Calculated properties

When BiGeSbO$_6$ (space group P312, trigonal) (temperature: 300 K) is calculated with r²SCAN, the median free path (heat carriers) is 19 nm, the median speed (heat carriers) is 2.5 km/s and the median lifetime (heat carriers) is 9.2 ps.
We ran r²SCAN on RbSnIO$_6$ (space group P6$_3$22, hexagonal) (temperature: 300 K) and found that its median free path (heat carriers) is 21 nm, its median speed (heat carriers) is 2.4 km/s and its median lifetime (heat carriers) is 10 ps.
We ran r²SCAN on half-Heusler DyNiBi (temperature: 600 K) and found that its median free path (heat carriers) is 15 nm, its median speed (heat carriers) is 2.0 km/s and its median lifetime (heat carriers) is 7.2 ps.
When D1a WNi$_4$ (temperature: 300 K) is calculated with r²SCAN, the median free path (heat carriers) is 17 nm, the median speed (heat carriers) is 2.7 km/s and the median lifetime (heat carriers) is 6.9 ps.
We ran r²SCAN on MnCr2S4 (space group C2/m) (at 600 K) and found that its median free path (heat carriers) is 9.9 nm, its median speed (heat carriers) is 3.0 km/s and its median lifetime (heat carriers) is 3.3 ps.
When Ba$_3$MgSb$_2$O$_9$ (space group P$\bar{3}$m1, trigonal) (temperature: 600 K) is calculated with r²SCAN, the median free path (heat carriers) is 20 nm, the median speed (heat carriers) is 3.3 km/s and the median lifetime (heat carriers) is 5.7 ps.
When NaNd$_2$RuO$_6$ (space group P2$_1$/c, monoclinic) (temperature: 300 K) is calculated with r²SCAN, the median free path (heat carriers) is 42 nm, the median speed (heat carriers) is 2.8 km/s and the median lifetime (heat carriers) is 12 ps.
When NaSr3BiO6 (space group R-3c) (at 600 K) is calculated with r²SCAN, the median free path (heat carriers) is 14 nm, the median speed (heat carriers) is 2.7 km/s and the median lifetime (heat carriers) is 4.7 ps.